Computed values

Calculations on the reaction O-WF5* + BH3 → O-WHF4* + BH2F (ligand swap with a co-reactant; following O-H* + WF6 → O-WF5* + HF; the grafted W is bonded to one O of the surface) on α-cristobalite SiO2(101) with 4.9 single silanols per nm² (1.63 nm² cell) with transition-state theory on HSE06-D3(BJ)//r2SCAN+rVV10 (remark: not checked against measurements; a higher saddle may lie on the way; a lower path may exist; the products lie above the transition state) yield a log10[k(400 °C)/s⁻¹], starting from the adsorbed state of 5.4.